Calculated properties

PET-MAD-S 1.6 (machine-learned potential) gives Ti2TaIr (P42/mmc) a lowest optical phonon frequency at Γ (imaginary shown as negative) of 104.0 cm⁻¹.
r2SCAN meta-GGA predicts that Sn3Si4C3 (R3m) (+3% biaxial strain in the (0001) plane, other dimensions held) (remark: doubtful: the k-mesh, or the interpolation on it, may be too coarse) has a lowest optical phonon frequency at Γ (imaginary shown as negative) of 45.00 cm⁻¹.
PET-MAD-S 1.6+D3(BJ) (machine-learned potential) gives Hg4SeTe3 (Pmm2) a lowest optical phonon frequency at Γ (imaginary shown as negative) of 16.25 cm⁻¹.
HSE06 hybrid DFT predicts that AuTi$_3$N (Pm$\bar{3}$m, cubic) (remark: doubtful: the cells may be in different spin or electronic states, so their differences needn't come from the stated change) has a lowest optical phonon frequency at Γ (imaginary shown as negative) of 135.3 cm⁻¹.
PET-MAD-S 1.6 (machine-learned potential) gives calcium silicon nitride (I$\bar{4}$2d, tetragonal) a lowest optical phonon frequency at Γ (imaginary shown as negative) of 146.0 cm⁻¹.
r2SCAN meta-GGA gives InAl2P2Sb (I-4m2) (at 4 GPa) a lowest optical phonon frequency at Γ (imaginary shown as negative) of 71.55 cm⁻¹, a Tr(κ$_L$)/3 at 300 K of 31.94 W m-1 K-1, a 300 K lattice thermal conductivity (LTC) transverse to the c axis of 36.08 W m-1 K-1 and an isotopically pure lattice thermal conductivity κ$_{pure}$ at 300 K, averaged over x, y and z of 32.30 W m-1 K-1.
optB88-vdW predicts that TiIrRhIn (I-4m2) has a lowest optical phonon frequency at Γ (imaginary shown as negative) of 128.7 cm⁻¹.
DFT (PBEsol) predicts that RuLiP$_2$O$_6$ (R3, rhombohedral) has a lowest optical phonon frequency at Γ (imaginary shown as negative) of 48.28 cm⁻¹.
DFT (PBEsol) gives TiMoPt6 (P4/mmm) a lowest optical phonon frequency at Γ (imaginary shown as negative) of 85.64 cm⁻¹.
DFT (PBEsol) predicts that IrLiS$_2$ (P$\bar{3}$m1, trigonal) has a lowest optical phonon frequency at Γ (imaginary shown as negative) of 168.8 cm⁻¹, a mean clamped-ion dielectric constant of 12.25 and a directionally averaged long-wavelength refractive index of 3.500.
HSE06+D3(BJ) predicts that In2HfN2 (R-3m) has a lowest optical phonon frequency at Γ (imaginary shown as negative) of 25.60 cm⁻¹.
r2SCAN meta-GGA gives SrCd$_2$As$_2$ (P$\bar{3}$m1, trigonal) a lowest optical phonon frequency at Γ (imaginary shown as negative) of 61.19 cm⁻¹.
r2SCAN+D3(BJ) gives GaInSSe (P6$_3$mc, hexagonal) a lowest optical phonon frequency at Γ (imaginary shown as negative) of 18.17 cm⁻¹.
MACE-MPA-0 (machine-learned potential) predicts that Hg$_2$Au$_2$Ba$_3$As$_4$ (P$\bar{3}$m1, trigonal) has a lowest optical phonon frequency at Γ (imaginary shown as negative) of 25.86 cm⁻¹.
PET-OMat-S (machine-learned potential) gives CuScOTe (P4/nmm, tetragonal) a lowest optical phonon frequency at Γ (imaginary shown as negative) of 49.96 cm⁻¹.
HSE06+D3 gives BiTeF (P3m1, trigonal) a lowest optical phonon frequency at Γ (imaginary shown as negative) of 78.00 cm⁻¹.
rVV10 predicts that mercury(II) cyanamide (P2$_1$/c, monoclinic) (ε$_{biax}$ = +3% in the (010) plane, all other strains zero) has a lowest optical phonon frequency at Γ (imaginary shown as negative) of 30.43 cm⁻¹.
HSE06 hybrid DFT predicts that Ag2AsS3 (Imm2) (-4.5% biaxial strain in the (100) plane, other dimensions held) (remark: doubtful: it relaxed to a cell whose proportions differ from the given one's by over 8%) has a lowest optical phonon frequency at Γ (imaginary shown as negative) of 37.17 cm⁻¹.
BEEF-vdW gives AlScBeSe$_4$ (I$\bar{4}$, tetragonal) a lowest optical phonon frequency at Γ (imaginary shown as negative) of 73.90 cm⁻¹.
rVV10 predicts that ZrCl4 (I-42m) has a lowest optical phonon frequency at Γ (imaginary shown as negative) of 68.96 cm⁻¹.
PET-OMat-S (machine-learned potential) gives Zn$_2$NiSc$_3$ (P4/mmm, tetragonal) a lowest optical phonon frequency at Γ (imaginary shown as negative) of 95.36 cm⁻¹.
MACE-MPA-0 (machine-learned potential) gives ZnMo$_2$Ti$_3$ (Cmmm, orthorhombic) a lowest optical phonon frequency at Γ (imaginary shown as negative) of 121.9 cm⁻¹.
r2SCAN meta-GGA gives AlKSiO$_4$ (I$\bar{4}$, tetragonal) a lowest optical phonon frequency at Γ (imaginary shown as negative) of 77.75 cm⁻¹, a mean clamped-ion dielectric constant of 2.260, a directionally averaged long-wavelength refractive index of 1.503 and an optical anisotropy Δn (n$_e$ − n$_o$) of -0.003. As measured, AlKSiO4 (kalsilite, P63) has a refractive index of 1.542 (at 589 nm) and a size of the birefringence of 0.005 (at 589 nm).
r2SCAN meta-GGA gives SnInMg$_2$Sr (I4mm, tetragonal) (sheared by +3.6% between the [110] and [001] axes) a lowest optical phonon frequency at Γ (imaginary shown as negative) of 72.98 cm⁻¹.
HISS predicts that NiCuTa (P6$_3$/mmc, hexagonal) has a lowest optical phonon frequency at Γ (imaginary shown as negative) of -66.60 cm⁻¹.
r2SCAN meta-GGA gives MgPb$_2$SSe$_2$ (Imm2, orthorhombic) (uniaxial strain ε = +1.5% along [100]) a lowest optical phonon frequency at Γ (imaginary shown as negative) of -28.99 cm⁻¹, a mean clamped-ion dielectric constant of 11.16 and a directionally averaged long-wavelength refractive index of 3.341.
HSE06 hybrid DFT gives WC-type niobium nitride (uniaxial strain ε = -2% along [11$\bar{2}$0]) a lowest optical phonon frequency at Γ (imaginary shown as negative) of 545.7 cm⁻¹.
DFT (PBEsol) gives kesterite-type CuLi$_2$PS$_4$ a lowest optical phonon frequency at Γ (imaginary shown as negative) of 81.83 cm⁻¹, a mean clamped-ion dielectric constant of 5.874, a directionally averaged long-wavelength refractive index of 2.424 and an optical anisotropy Δn (n$_e$ − n$_o$) of 0.156.
DFT (PBEsol) predicts that Be2PAt (I-42d) has a lowest optical phonon frequency at Γ (imaginary shown as negative) of 79.36 cm⁻¹.
HSE06 hybrid DFT predicts that ZnNiY$_2$Si$_2$ (Pmm2, orthorhombic) has a lowest optical phonon frequency at Γ (imaginary shown as negative) of 108.2 cm⁻¹.
DFT (PBEsol) gives GaCdSbSe (R3m, rhombohedral) a lowest optical phonon frequency at Γ (imaginary shown as negative) of 37.96 cm⁻¹.
CHGNet 0.3.0 (machine-learned potential) gives Zn$_4$CdSe$_4$Te (R3m, rhombohedral) (at 1.5 gigapascals) a lowest optical phonon frequency at Γ (imaginary shown as negative) of 18.43 cm⁻¹.